Relaxed structures from a DFT study of Si on Hf's site near the interface of monoclinic HfO2(001) on amorphous SiO2

They can include metastable forms and reference structures, such as a clean host or a free molecule. Learned potentials proposed many of the starting structures, and made any amorphous part.

A periodic cell (Hf99O356Si79, charge -1, net moment 1 μB), relaxed in HSE06:
534
Lattice="11.5873 11.5557 0 -11.3424 11.5557 0 0 0 26.6217" pbc="T T T"
O -0.963 1.83 0.113
O 0.528 4.083 0.058
O 2.874 8.649 0.09
O -3.526 8.826 0.103
O 7.935 8.835 0.105
O -8.007 11.33 0.095
O 3.454 11.329 0.097
O -0.843 13.386 0.116
O 0.646 15.64 0.061
O 2.997 20.205 0.094
O 1.18 6.738 0.208
O 1.303 18.291 0.215
O -5.177 15.712 0.32
O 6.287 15.716 0.321
O -1.838 5.304 0.515
O 0.586 9.309 0.518
O -8.558 13.86 0.513
O 2.901 13.858 0.521
O -1.723 16.854 0.517
O 0.706 20.862 0.516
O -3.884 11.815 0.623
O 7.577 11.815 0.628
Hf -5.773 11.406 0.683
Hf 5.686 11.409 0.691
O -6.013 7.023 0.765
O 5.448 7.025 0.755
Hf 3.54 6.785 0.946
Hf -1.47 9.017 0.981
Hf 3.666 18.343 0.953
Hf -1.349 20.569 0.977
Hf 0.787 2.234 1.23
Hf 0.906 13.788 1.236
Hf -3.703 4.489 1.265
Hf -3.581 16.041 1.27
Hf -2.22 12.347 1.422
Hf 9.245 12.346 1.416
Hf -6.613 14.752 1.399
Hf 4.852 14.756 1.405
Hf 0.125 5.59 1.589
Hf -9.058 10.102 1.56
Hf 2.402 10.102 1.559
Hf 0.246 17.143 1.592
Hf -4.646 7.995 1.687
Hf 6.814 7.991 1.683
O 3.618 4.906 1.755
O -10.147 11.872 1.781
O 1.314 11.873 1.785
O -3.027 14.24 1.832
O 8.437 14.242 1.823
O 3.736 16.464 1.76
O -5.609 9.736 1.893
O 5.849 9.732 1.888
O -0.842 7.354 2.008
O -0.721 18.906 2.006
O -1.34 10.691 2.405
O 10.125 10.689 2.402
O -5.874 13.003 2.367
O 5.59 13.006 2.369
O 0.902 3.781 2.542
O -3.723 6.17 2.474
O 1.027 15.334 2.55
O -3.605 17.724 2.471
O -8.181 8.355 2.57
O 3.279 8.358 2.566
O -0.642 1.746 2.744
O -2.852 8.672 2.724
O 8.613 8.667 2.72
O -0.523 13.3 2.749
O 1.673 6.272 2.816
O -7.61 10.961 2.789
O 3.853 10.965 2.784
O -5.041 15.569 2.839
O 6.425 15.574 2.837
O 1.791 17.827 2.826
O -1.145 5.117 3.229
O -7.803 14.41 3.223
O 3.668 14.416 3.233
O -1.028 16.668 3.227
O 1.245 9.741 3.275
O -3.203 12.113 3.292
O 8.268 12.115 3.289
O 1.369 21.294 3.273
O -5.575 7.586 3.499
O 5.881 7.582 3.492
Hf 2.615 4.62 3.697
Hf -1.976 6.973 3.72
Hf -11.129 11.558 3.661
Hf 0.33 11.557 3.67
Hf -4.199 13.846 3.71
Hf 7.268 13.847 3.7
Hf 2.74 16.179 3.704
Hf -1.854 18.525 3.719
Hf 4.83 9.35 3.751
Hf -6.628 9.354 3.758
Hf -7.371 12.613 4.037
Hf 4.086 12.611 4.038
Hf 1.762 7.932 4.136
Hf -2.804 10.302 4.117
Hf 8.664 10.298 4.105
Hf 1.891 19.489 4.139
Hf -0.611 3.355 4.166
Hf -5.15 5.692 4.192
Hf -0.489 14.908 4.17
Hf -5.03 17.244 4.19
O -9.406 12.343 4.409
O 2.052 12.354 4.41
O -2.614 3.042 4.516
O 4.317 5.386 4.481
O -4.815 10.038 4.47
O 6.652 10.034 4.453
O -2.489 14.583 4.528
O 4.442 16.953 4.48
O -0.246 7.558 4.572
O -0.117 19.113 4.567
O 10.544 10.557 5.049
O -5.482 12.874 5.05
O 5.982 12.877 5.038
O 1.3 3.641 5.088
O -3.245 5.935 5.132
O -0.927 10.559 5.058
O 1.426 15.2 5.103
O -3.127 17.49 5.122
O -7.822 8.257 5.163
O 3.635 8.255 5.157
O -0.311 1.467 5.34
O 4.377 10.727 5.343
O -0.195 13.028 5.35
O 2.058 6.075 5.402
O -2.517 8.39 5.375
O -7.089 10.727 5.355
O -4.737 15.34 5.4
O 6.726 15.339 5.394
O 2.191 17.636 5.416
O -2.386 19.943 5.371
O 1.354 8.97 5.917
O -3.192 11.306 5.936
O 8.278 11.303 5.922
O -7.749 13.609 5.893
O 3.715 13.602 5.903
O 1.486 20.529 5.923
O -0.972 4.376 5.972
O 5.951 6.597 6.049
O -0.847 15.939 5.961
O -5.508 6.59 6.061
Hf 1.598 1.74 6.284
Hf -5.19 10.972 6.315
Hf 6.277 10.966 6.291
Hf 1.709 13.297 6.295
Hf -0.49 20.173 6.349
Hf -2.986 4.06 6.362
Hf 3.92 6.353 6.38
Hf -0.62 8.624 6.354
Hf -2.864 15.599 6.371
Hf 4.05 17.919 6.385
Hf -1.458 11.99 6.748
Hf 10.023 11.971 6.716
Hf -6.038 14.322 6.746
Hf 5.434 14.313 6.723
Hf 0.773 5.069 6.797
Hf -3.763 7.354 6.812
Hf -8.356 9.661 6.756
Hf 3.096 9.654 6.753
Hf 0.894 16.62 6.795
Hf -3.646 18.897 6.8
O 2.134 11.451 7.032
O -4.762 9.125 7.101
O 6.726 9.132 7.087
O -9.326 11.448 7.052
O 9.09 13.79 7.132
O 4.478 16.09 7.136
O 4.356 4.543 7.152
O -0.163 6.852 7.244
O -2.379 13.798 7.176
O -0.025 18.412 7.238
O -0.468 21.83 7.65
O 1.621 3.35 7.678
O -0.599 10.282 7.659
O -5.142 12.608 7.694
O 6.325 12.605 7.658
O 1.771 14.911 7.712
O -2.894 5.651 7.796
O 4.002 7.948 7.769
O -7.463 7.962 7.77
O -2.765 17.203 7.771
O 0.1 1.273 7.949
O -6.686 10.532 7.941
O 4.786 10.521 7.922
O 2.418 5.908 8.006
O -2.113 8.196 8.027
O 0.224 12.845 7.958
O -4.326 15.169 8.008
O 7.141 15.18 8
O 2.57 17.474 8.043
O -1.986 19.745 8.034
O 2.01 9.317 8.488
O -2.532 11.646 8.543
O 8.95 11.639 8.52
O -7.085 13.999 8.524
O 4.402 13.994 8.537
O 2.133 20.852 8.516
O -0.189 16.261 8.615
O -0.296 4.706 8.683
O -4.792 7.045 8.693
O 6.678 7.042 8.669
Hf -5.798 8.824 8.95
Hf 5.688 8.823 8.927
Hf -10.369 11.102 8.893
Hf 1.093 11.108 8.879
Hf 8.025 13.428 8.902
Hf 3.305 4.24 9.023
Hf -3.474 13.431 8.971
Hf 3.438 15.763 8.975
Hf -1.213 6.526 9.094
Hf -1.115 18.06 9.075
Hf 0.166 2.852 9.339
Hf -6.654 12.185 9.312
Hf 4.821 12.153 9.284
Hf -2.076 9.828 9.376
Hf 9.386 9.829 9.361
Hf 0.258 14.449 9.389
Hf -4.36 5.214 9.451
Hf 2.505 7.526 9.457
Hf -4.228 16.746 9.454
Hf 2.615 19.108 9.467
O 7.4 9.548 9.728
O -4.077 9.564 9.716
O -8.642 11.812 9.686
O 2.826 11.83 9.658
O -6.21 16.439 9.842
O 5.214 16.457 9.845
O -1.851 2.457 9.864
O 0.536 7.15 9.924
O -1.719 13.982 9.892
O 0.649 18.646 9.931
O 1.987 3.149 10.224
O -0.192 10.148 10.219
O -0.083 21.665 10.211
O 6.708 12.412 10.259
O 2.128 14.743 10.304
O -7.036 7.742 10.391
O 4.498 7.829 10.392
O -4.827 12.434 10.351
O -2.359 16.937 10.405
O 0.465 0.954 10.541
O -2.48 5.369 10.451
O 2.963 5.751 10.547
O -6.334 10.235 10.518
O 5.154 10.281 10.507
O 7.433 14.851 10.544
O 0.585 12.556 10.561
O -4.02 14.855 10.577
O 2.957 17.153 10.642
O -1.775 7.932 10.698
O -1.651 19.48 10.73
O -7.114 13.306 11.024
O 2.154 8.827 11.066
O -2.48 10.953 11.135
O 8.976 10.957 11.14
O 4.427 13.191 11.059
O 2.232 20.365 11.125
O -0.113 15.425 11.252
O -0.208 3.515 11.416
Hf 4.712 6.024 11.535
O -4.755 6.107 11.489
Hf -9.019 12.806 11.533
Hf 2.432 12.776 11.529
O -4.607 17.707 11.462
Hf -2.306 3.571 11.614
Hf -4.397 10.466 11.609
Hf 7.065 10.464 11.604
Hf -2.18 15.15 11.608
Hf 4.825 17.476 11.622
Hf 0.178 8.282 11.734
Hf 0.245 19.796 11.713
Hf 10.764 11.521 11.844
Hf 6.221 13.747 11.801
Hf -7.594 9.462 11.916
Hf 3.872 9.48 11.879
Hf -0.709 11.544 11.85
Hf -5.388 13.744 11.987
Hf 1.64 16.143 12.025
Si 1.103 4.252 12.088
Hf -3.041 7.025 12.32
O -3.894 8.744 12.332
O 2.995 11.136 12.323
O -8.422 11.151 12.306
O 7.516 8.764 12.369
Hf -2.926 18.589 12.356
O 5.135 15.434 12.493
O -6.487 15.551 12.495
O 1.58 18.387 12.574
O -0.426 9.856 12.733
O -0.322 21.383 12.722
O 2.3 3.172 12.766
O -1.716 13.239 12.808
O 9.734 13.156 12.828
O 2.653 14.455 12.842
O -4.077 12.152 12.904
O 7.301 12.216 12.893
O 1.447 7.328 12.982
O -7.467 7.65 12.981
O 4.077 7.727 12.995
O 7.725 14.604 13.049
O -2.062 4.845 13.112
O -1.005 7.022 13.073
O -5.968 10.328 13.104
O 5.434 10.53 13.093
O -3.785 14.6 13.085
O -2.039 16.497 13.089
O -10.625 12.218 13.153
O 0.805 12.25 13.177
O -0.857 18.603 13.155
O 3.394 16.894 13.295
Si 3.584 3.915 13.505
O 0.533 4.806 13.515
O -6.46 12.93 13.521
Si 4.096 14.716 13.546
O 3.291 5.518 13.568
O 4.899 13.196 13.584
Si 2.834 18.395 13.589
Si -3.111 13.236 13.658
Si 8.348 13.233 13.665
O 0.559 16.304 13.653
Si 2.777 7.063 13.756
Si -0.839 5.584 13.868
Si -0.787 17.117 13.926
Si -6.241 11.491 14.224
Si 5.139 11.65 14.225
O -3.366 6.88 14.318
O -3.248 18.511 14.348
O 1.744 21.356 14.251
O 1.644 9.934 14.372
Si -10.587 11.277 14.459
Si 0.833 11.366 14.519
O -7.564 14.893 14.955
O -7.465 10.893 15.086
O -0.661 11.046 15.113
O 10.843 11.035 15.079
O 3.893 11.155 15.078
O 3.993 15.038 15.085
O 2.421 18.934 15.058
O 2.565 7.589 15.281
O -3.163 13.219 15.284
O 8.306 13.239 15.288
O -5.149 11.659 15.415
O 6.239 11.835 15.382
O -0.879 5.394 15.477
O -2.41 9.036 15.493
O 8.973 9.145 15.547
O -0.959 16.929 15.531
Si 1.733 20.329 15.519
Si 1.702 8.919 15.642
Si -3.187 7.615 15.719
O -9.734 11.941 15.683
O 1.626 12.11 15.75
Si -3.099 19.246 15.749
O 0.182 20.182 15.923
O 0.154 8.682 16.023
Si -1.076 9.756 16.014
Si -0.968 21.335 16.002
Si -4.484 12.879 16.212
Si 6.989 12.958 16.244
Si -8.504 11.055 16.28
Si 2.901 11.283 16.328
O -4.621 7.849 16.407
O 6.782 7.885 16.386
O -5.439 14.204 16.358
Si -6.833 15.034 16.383
O 6.124 14.329 16.453
Si 4.742 15.194 16.492
O 4.654 5.072 16.645
O -9.034 9.557 16.681
O 4.911 16.785 16.701
O 2.459 9.786 16.798
O -2.388 6.807 16.908
Si -1.127 5.817 17.021
O -2.302 18.477 16.966
Si -1.095 17.411 17.06
O -7.888 14.448 17.445
O -1.309 10.271 17.512
O 10.264 10.307 17.51
O 3.6 12.053 17.548
O 0.279 18.112 17.548
O 0.202 6.554 17.566
O 4.584 7.638 17.596
O -6.835 7.746 17.637
O -7.891 11.803 17.563
O 3.7 14.677 17.603
O 7.295 12.328 17.699
O -4.156 12.359 17.712
Si 4.212 6.075 17.847
Si -5.308 8.311 17.774
Si 6.068 8.298 17.753
O -5.048 9.885 17.894
O 6.259 9.89 17.877
Si 4.341 17.75 17.879
O 2.76 17.616 18.086
O -1.374 4.639 18.154
O 2.651 5.955 18.176
O -1.338 16.255 18.215
Si -8.274 13.173 18.339
Si 3.245 13.371 18.415
O 1.496 1.594 18.679
Si -4.405 11.106 18.731
Si 6.999 11.067 18.703
O 1.67 13.361 18.727
Si 1.331 17.926 18.748
Si 1.228 6.365 18.788
O 5.077 5.558 19.11
O 6.647 7.672 19.146
Si -1.388 10.605 19.07
Si 10.045 10.568 19.071
O -4.765 7.654 19.169
O 5.101 17.214 19.2
O 8.441 10.657 19.337
O -2.968 10.772 19.424
O -0.531 11.937 19.363
O 10.816 11.923 19.473
O 1.341 7.727 19.628
O 1.427 19.259 19.635
Si -0.731 4.363 19.65
O 0.655 5.193 19.74
O -7.368 13.271 19.659
O 4.132 13.35 19.746
Si -0.627 15.94 19.669
O 0.799 16.714 19.68
Si 0.38 1.43 19.841
Si 0.528 13.049 19.834
O -0.699 9.415 19.933
O -5.519 11.374 19.869
O 5.935 11.393 19.869
O -0.613 20.932 19.934
O -0.403 2.824 19.959
Si -5.322 6.402 20.022
Si 6.146 6.385 19.981
O -0.344 14.39 19.983
O -4.109 5.394 20.3
O -3.941 17.003 20.304
Si 0.743 8.929 20.497
O -9.658 10.111 20.455
O 1.84 10.13 20.459
Si 0.834 20.463 20.501
Si -6.527 12.341 20.667
Si 4.955 12.357 20.705
O -1.687 4.832 20.871
O -1.531 16.428 20.924
O -10.172 12.537 21.203
O 1.303 12.562 21.193
O -6.012 6.795 21.444
O 5.395 6.774 21.375
Si -3.139 4.993 21.525
O -7.67 11.548 21.538
O -5.511 13.273 21.496
Si -3.003 16.574 21.542
Si -9.271 11.225 21.581
Si 2.2 11.249 21.585
O 3.801 11.566 21.559
O 5.993 13.244 21.552
O 0.565 8.486 22.049
O -6.128 15.736 21.973
O 5.354 15.729 21.991
O -3.596 15.161 22.14
O 0.666 20.027 22.056
O 7.885 15.143 22.161
Si 6.386 14.547 22.394
Si -5.094 14.553 22.361
Si 5.015 5.694 22.517
Si 5.159 17.242 22.548
O -3.167 6.196 22.638
O -3.038 17.766 22.661
O -9.741 10.593 23.019
O 1.714 10.62 23.02
O 3.535 5.819 23.09
O 3.672 17.37 23.1
Si 0.75 9.34 23.407
Si 0.87 20.881 23.412
O -5.449 5.845 23.822
O -5.342 17.431 23.785
Si -4.054 6.614 23.949
O -0.689 9.817 23.942
O -5.28 14.023 23.889
O 6.193 14.04 23.927
Si -3.944 18.183 23.957
O -0.563 21.369 23.951
O -4.336 8.174 24.232
O 7.119 8.185 24.239
O -1.206 12.254 24.342
O 10.261 12.253 24.34
O -0.228 2.981 24.426
O 1.722 4.654 24.368
O -0.098 14.534 24.427
O 1.833 16.235 24.372
O -3.181 10.41 24.497
O 8.285 10.415 24.498
Si 3.227 5.172 24.553
O 1.335 8.42 24.598
O -7.808 12.995 24.592
O 3.658 12.996 24.6
Si 3.344 16.735 24.563
O 1.455 19.959 24.601
O -0.733 5.503 24.76
Si -1.655 10.763 24.805
Si 9.811 10.764 24.806
O -0.632 17.048 24.761
Si -6.526 13.988 24.899
Si 4.934 13.995 24.917
O -7.178 15.453 24.919
O 4.268 15.453 24.939
Si 0.342 4.352 25.071
Si 0.456 15.911 25.075
Si -0.366 1.609 25.217
Si -0.244 13.163 25.22
O -3.295 6.03 25.255
Si -4.186 9.407 25.291
Si 7.275 9.419 25.296
O -3.197 17.589 25.267
O 3.448 6.221 25.7
O -5.514 10.193 25.716
O 5.948 10.207 25.717
O -10.206 12.63 25.676
O 1.257 12.627 25.68
O 3.573 17.786 25.706
Si -1.772 6.215 25.766
Si -1.667 17.765 25.768
O -1.315 7.719 26.01
Si -8.571 12.656 25.985
Si 2.891 12.656 25.99
O -1.204 19.268 26.01
Si 1.376 8.22 26.196
Si 1.5 19.772 26.2
O -1.491 10.755 26.42
O 9.973 10.757 26.422
O -6.125 13.39 26.369
O 5.332 13.393 26.385
